DFT results

* CuAl3 (R-3m): DFT (LDA) near-Fermi-level density of states (DOS, window half-width ≈ 0.2 eV) 0.334 states/eV per atom, mean carrier speed at the Fermi energy 11.27 10⁵ m/s
* TaWCo6 (P-6m2): PET-OMat-S (machine-learned potential) cell volume per atom 12 Å3/atom
* C15 LaIr2: DFT-PBE (remark: doubtful) near-Fermi-level density of states (DOS, window half-width ≈ 0.2 eV) 0.544 states/eV per atom
* ordered Si0.5Sn0.5 (R-3m): DFT-PBEsol (remark: without LO-TO splitting) maximum zone-center phonon frequency (no LO-TO splitting) 381 cm-1